DFT results

| compound | system | method | remark | result |
|---|---|---|---|---|
| amorphous Si3N4 with 4.3 NH2 and 4.3 NH per nm² | reaction [C4H10N]H* + RuO4 → [C4H10N]ORuO2(OH)* at a full inhibitor layer of butylamine (bound by BuNH2 → C4H11N*; 1.7 per nm²), 1.16 nm² cell, gas at 10 Pa | transition-state theory on HSE06-D3(BJ)//r2SCAN+rVV10 | not checked against measurements; its edge-sharing tetrahedra may be unusually reactive; its electronic state is in doubt; one patch of a glass that a learned potential made; the adsorbed precursor is ionized, so this holds only at about one per cell; the slab has a lower form; with estimated vibrations | log10 of the net rate per site in s⁻¹ at 150 °C, ignoring competing reactions 0.7; log10 of the net rate per site in s⁻¹ at 250 °C, ignoring competing reactions 1.0; log10 of the net rate per site in s⁻¹ at 350 °C, ignoring competing reactions 0.9 |
| clean Cu(111) | reaction MoCp2H2 → MoH2(C5H5)* + C5H5* (MoCp2H2 = bis(cyclopentadienyl)dihydridomolybdenum), surface cell area 0.88 nm², p = 10 Pa | transition-state theory on optB88-vdW//r2SCAN+rVV10 | r2SCAN+rVV10 missed its lab check on sticking probabilities; a higher saddle may lie on the way; the product can fall back, so it assumes a further step that takes 1 s; the saddle covers only part of the step; with estimated vibrations | log10 of the net rate per site in s⁻¹ at 150 °C, ignoring competing reactions -5.7; log10 of the net rate per site in s⁻¹ at 250 °C, ignoring competing reactions -6.2; log10 of the net rate per site in s⁻¹ at 350 °C, ignoring competing reactions -7.4; log10 of the net rate per site in s⁻¹ at 450 °C, ignoring competing reactions -8.2 |
| bare WC(0001), ending in W | reaction HfCl4 → HfCl3* + Cl*, surface cell area 0.88 nm², p = 10 Pa | transition-state theory on r2SCAN+rVV10 | this method missed its lab check on sticking probabilities; a higher saddle may lie on the way; a lower, reacted state exists; an upper limit; no saddle was found; the adsorbed molecule has a nearly broken bond | log10 of the net rate per site in s⁻¹ at 150 °C, ignoring competing reactions 4.2; log10 of the net rate per site in s⁻¹ at 250 °C, ignoring competing reactions 4.1; log10 of the net rate per site in s⁻¹ at 350 °C, ignoring competing reactions 4.1; log10 of the net rate per site in s⁻¹ at 450 °C, ignoring competing reactions 4.0 |
| clean W(110) | reaction Ru(tmm)(CO)3 → C7H5O3Ru* + H* (by C-H scission; Ru(tmm)(CO)3 = tricarbonyl(trimethylenemethane)ruthenium) at a full inhibitor layer of butylphosphonic acid (bound by BuPO3H2 → PC4H10O3* + ½ H2; 5.4 per nm²), surface cell area 1.48 nm², p = 10 Pa | transition-state theory on rev-vdW-DF2//r2SCAN+rVV10 | not checked against measurements; from a constrained structure, not a true saddle; the final products' energy is unknown; the inhibitors move aside, over an unknown barrier; with estimated vibrations | log10 of the net rate per site in s⁻¹ at 150 °C, ignoring competing reactions -58.8; log10 of the net rate per site in s⁻¹ at 250 °C, ignoring competing reactions -48.2; log10 of the net rate per site in s⁻¹ at 350 °C, ignoring competing reactions -41.0 |
| amorphous Al<sub>2</sub>O<sub>3</sub> with 7.2 OH/nm² | reaction O-[C3H9Si]* + Ru(EtCp)2 → O-Ru(EtCp)* + [C3H9Si]EtCp (Ru(EtCp)2 = bis(ethylcyclopentadienyl)ruthenium) at a full inhibitor layer of (dimethylamino)trimethylsilane (bound by SiMe3(NMe2) + H* → SiC3H9* + C2H7N; 2.7 per nm²), surface cell area 1.11 nm², p = 10 Pa | transition-state theory on rev-vdW-DF2//r2SCAN+rVV10 | not checked against measurements; a higher saddle may lie on the way; from a constrained structure, not a true saddle; one patch of a glass that a learned potential made; the slab has a lower form; with estimated vibrations | log10 of the net rate per site in s⁻¹ at 150 °C, ignoring competing reactions -45.6; log10 of the net rate per site in s⁻¹ at 250 °C, ignoring competing reactions -37.3; log10 of the net rate per site in s⁻¹ at 350 °C, ignoring competing reactions -31.7 |
| methylated amorphous SiO2 (a model of SiOCH), with 2.8 Si-CH3 and 1.4 OH per nm² | reaction PhSH → SPh* + H* (by S-H scission, opening one of the surface's Si-O bonds; PhSH = benzenethiol), 1.45 nm² cell, gas at 10 Pa | transition-state theory on rev-vdW-DF2//r2SCAN+rVV10 | this method missed its lab check on sticking probabilities; one patch of a glass that a learned potential made; the saddle may be that of another motion; the slab may have a lower form; with estimated vibrations | log10 of the net rate per site in s⁻¹ at 150 °C, ignoring competing reactions -18.4; log10 of the net rate per site in s⁻¹ at 250 °C, ignoring competing reactions -15.1; log10 of the net rate per site in s⁻¹ at 350 °C, ignoring competing reactions -12.9; log10 of the net rate per site in s⁻¹ at 450 °C, ignoring competing reactions -11.2 |
| amorphous HfO<sub>2</sub> with 6.7 OH/nm² | reaction O-H* + HfCp2Me2 → O-Hf(C5H5)2Me* + CH4 (HfCp2Me2 = bis(cyclopentadienyl)dimethylhafnium), surface cell area 1.19 nm², p = 10 Pa | transition-state theory on HSE06-D3(BJ)//r2SCAN+rVV10 | r2SCAN+rVV10 missed its lab check on sticking probabilities; one patch of a glass that a learned potential made | log10 of the net rate per site in s⁻¹ at 150 °C, ignoring competing reactions -0.2; log10 of the net rate per site in s⁻¹ at 250 °C, ignoring competing reactions 1.6; log10 of the net rate per site in s⁻¹ at 350 °C, ignoring competing reactions 1.1; log10 of the net rate per site in s⁻¹ at 450 °C, ignoring competing reactions 0.6 |
| clean Ru(0001) | reaction HfCp(NMe2)3 → Hf(C5H5)(NMe2)2* + NMe2* (HfCp(NMe2)3 = (cyclopentadienyl)tris(dimethylamido)hafnium) at a full inhibitor layer of methanethiol (bound by MeSH → CH3S* + ½ H2; 6.3 per nm²), surface cell area 1.57 nm², p = 10 Pa | transition-state theory on optB88-vdW//r2SCAN+rVV10 | not checked against measurements; from a constrained structure, not a true saddle; the final products' energy is unknown; with estimated vibrations | log10 of the net rate per site in s⁻¹ at 150 °C, ignoring competing reactions -44.0; log10 of the net rate per site in s⁻¹ at 250 °C, ignoring competing reactions -37.0; log10 of the net rate per site in s⁻¹ at 350 °C, ignoring competing reactions -32.1 |
| Si0.5Ge0.5(100)-(2×1), with one H on each dimer atom | reaction Si-H* + SiH4 → Si-SiH3* + H2, 1.22 nm² cell, gas at 10 Pa | transition-state theory on HSE06-D3(BJ)//r2SCAN+rVV10 | r2SCAN+rVV10 missed its lab check on sticking probabilities; one random arrangement of the alloy; other bonds change too; with estimated vibrations | log10 of the net rate per site in s⁻¹ at 150 °C, ignoring competing reactions -21.1; log10 of the net rate per site in s⁻¹ at 250 °C, ignoring competing reactions -16.6; log10 of the net rate per site in s⁻¹ at 350 °C, ignoring competing reactions -13.5; log10 of the net rate per site in s⁻¹ at 450 °C, ignoring competing reactions -11.2 |
| TiN(100) (clean surface) | reaction [C5H4N]* + MoO2Cl2 → Cl* + [C5H4N]MoO2Cl* at a full inhibitor layer of pyridine (bound by pyridine → C5H4N* + ½ H2; 4.5 per nm²), less one molecule per cell,, surface cell area 1.78 nm², p = 10 Pa | transition-state theory on r2SCAN+rVV10 | not checked against measurements; from a constrained structure, not a true saddle; in the adsorbed product the ligand only bridges to the surface; the adsorbed precursor is ionized, so this holds only at about one per cell; the product can fall back, so it assumes a further step that takes 1 s; the top may be a constrained point on the way into the layer; with estimated vibrations | log10 of the net rate per site in s⁻¹ at 250 °C, ignoring competing reactions -4.3; log10 of the net rate per site in s⁻¹ at 400 °C, ignoring competing reactions -6.5; log10 of the net rate per site in s⁻¹ at 550 °C, ignoring competing reactions -7.8 |
| amorphous TiO<sub>2</sub> with 4.1 OH/nm² | reaction MoCl5 → MoCl4* + Cl* at a full inhibitor layer of butylphosphonic acid (bound by BuPO3H2 + OH* → PC4H10O3* + H2O; 3.4 per nm²), surface cell area 1.46 nm², p = 10 Pa | transition-state theory on r2SCAN+rVV10 | not checked against measurements; a higher saddle may lie on the way; a product has no bond to the surface, and might desorb; a surface atom is drawn up, over an unknown barrier; an unconfirmed saddle; one patch of a glass that a learned potential made; the product can fall back, so it assumes a further step that takes 1 s; with estimated vibrations | log10 of the net rate per site in s⁻¹ at 250 °C, ignoring competing reactions -8.4; log10 of the net rate per site in s⁻¹ at 400 °C, ignoring competing reactions -7.5; log10 of the net rate per site in s⁻¹ at 550 °C, ignoring competing reactions -8.5 |
| amorphous WO<sub>3</sub> with 4.1 OH/nm² (model of the native oxide on W) | reaction OH* + AcOH → OAc* + H2O (AcOH = acetic acid), surface cell area 1.46 nm², p = 10 Pa | transition-state theory on ωB97M-V//r2SCAN+rVV10 | r2SCAN+rVV10 missed its lab check on sticking probabilities; from a constrained structure, not a true saddle; one patch of a glass that a learned potential made; with estimated vibrations | log10 of the net rate per site in s⁻¹ at 150 °C, ignoring competing reactions -2.5; log10 of the net rate per site in s⁻¹ at 250 °C, ignoring competing reactions -2.0; log10 of the net rate per site in s⁻¹ at 350 °C, ignoring competing reactions -1.5; log10 of the net rate per site in s⁻¹ at 450 °C, ignoring competing reactions -1.2 |